When Ga solute substituting for Ag at the edge dislocation with Burgers vector 1/2⟨110⟩ in Ag (No. 225) (Burgers vector 1/2⟨110⟩, line along ⟨112⟩, glide plane (111), one defect per 9.9 Å of line) is calculated with DFT (PBEsol), the nearest-neighbor distance of Ga at the dislocation core is 2.67 Å, the Löwdin Q(Ga), core site is -1.30 e, the distance from the dislocation core center to the most stable site is 5.5 Å and the percentage excess in Voronoi volume at its preferred site in the pristine core is -2.0 %.